{"formula": "Mg2GeSe4", "sg": "No. 82", "case": "(112) face", "xc": "HSE06, with the vacuum from r²SCAN+rVV10", "HSE06 ionization potential of the most stable surface [eV]": 6.78, "depth of the HSE06 conduction band minimum below the vacuum level [eV]": 4.07}
{"formula": "IrAl3O6", "sg": "No. 146", "case": "(01-12) face", "xc": "DFT (r2SCAN)", "E_surf [J/m2]": 1.88}
{"formula": "GaIr3Sc2", "sg": "No. 194", "case": "(0001) face", "xc": "PET-MAD, on a structure that it relaxed and DFT didn't", "carbon adatom adsorption energy Ead predicted by an ML potential on its own relaxed structure [eV]": 1.60}
{"formula": "natrite (Na2CO3)", "case": "ion: Na, by: vacancy", "xc": "the learned potential PET-MAD (on structures that it relaxed and DFT didn't)", "vacancy-mediated Na migration barrier (MLIP) [eV]": 0.38, "activation energy for sodium migration in all three dimensions by the vacancy mechanism, from a machine-learned interatomic potential [eV]": 0.50}
{"formula": "PtLa", "sg": "No. 63", "xc": "r²SCAN+rVV10", "average volume per atom [A^3/atom]": 24.9}
{"formula": "NbIO6", "sg": "No. 113", "xc": "r²SCAN+rVV10", "average volume per atom [A^3/atom]": 12.2}
{"formula": "SiO2: α-quartz with 1 N added and 2 O removed, in charge state +1, structure 8e3ef9", "xc": "PBEsol", "energy relative to the initial configuration [eV]": -1.35}
{"formula": "NiBiSe", "sg": "No. 198", "xc": "r²SCAN+rVV10", "max. atomic moment [Bohr magnetons]": 0.08, "magnetization [T]": 0.02, "abs(P(EF)) [%]": 21, "lowest energy among non-FM spin configurations, referenced to FM [meV per magnetic atom]": 0.0}